Computed values

* GaTeCl (space group Pnnm), sheet, 1 layer: PBE+D3 electron affinity (EA) 4.16 eV
* Ge<sub>2</sub>Si (space group P3m1), (11-20) surface plane, 5.9 Å film, hydrogen-capped: GGA-PBE electron affinity (EA) 3.16 eV